Calculated properties

monoclinic AgC₂LaO₆ [C2/c]; r2SCAN; me*: 0.85 mₑ
Na4CrO4 [P-1]; r2SCAN+U; me*: 1.50 mₑ
monoclinic CrLi₄O₆Sc [C2]; r2SCAN+U; me*: 4.30 mₑ
rhombohedral FeLi₂O₆Pu [R3]; r2SCAN+U; me*: 2.70 mₑ
trigonal Br₆Li₂Po [P3̄1m]; r2SCAN+rVV10; me*: 1.10 mₑ
Na5Ti2F13 [C2/m]; r2SCAN; me*: 14.00 mₑ
orthorhombic InMgSb [Pnma]; r2SCAN+rVV10; me*: 0.21 mₑ
monoclinic ClErMoO₄ [C2/m]; r2SCAN; me*: 1.50 mₑ
cubic BaF₇Nb [Pa3̄]; r2SCAN; me*: 45.00 mₑ
tetragonal Cs₂I₅In [I4mm]; r2SCAN+rVV10; me*: 0.45 mₑ
tetragonal Be₂SeTe [I4̄2d]; r2SCAN; me*: 0.37 mₑ
C15H12BrNO [P21]; r2SCAN+rVV10; me*: 14.00 mₑ
C6H5N3O2 [P212121]; r2SCAN+rVV10; me*: 6.90 mₑ
triclinic O₂₁S₆Sb₂ [P1̄]; r2SCAN+rVV10; me*: 3.50 mₑ
hexagonal Cr₃O₈Zn₂ [P6₃mc]; r2SCAN+U; me*: 4.60 mₑ
monoclinic C₃H₅N₅ [P2₁/c]; r2SCAN+rVV10; me*: 9.80 mₑ
La5As2O10Br [C2/m]; r2SCAN; me*: 1.10 mₑ
rhombohedral Br₈CaMn₃ [R3̄m]; r2SCAN+U+rVV10; me*: 2.10 mₑ
K7SrGd2B15O30 [R32]; r2SCAN; me*: 0.65 mₑ
triclinic CdLi₂O₈W₂ [P1̄]; r2SCAN; me*: 2.40 mₑ
tetragonal GaInNa₂Te₄ [I4̄]; r2SCAN+rVV10; me*: 0.25 mₑ
ζ-Nb₂O₅; r2SCAN; me*: 1.40 mₑ [experiment: Nb2O5 (α): electron mass = 4 m_e (oxygen-deficient, n-type, Seebeck effect)]
rhombohedral Ni₂O₆PdTi [R3]; r2SCAN+U; me*: 1.70 mₑ
C8H14N4O4 [P-1]; r2SCAN+rVV10; me*: 5.00 mₑ